Computed values

Formula	Space group	Theory	Volume per atom [Å³ per atom]
Au4Mn2Li3	C2/m	PBEsol	15.3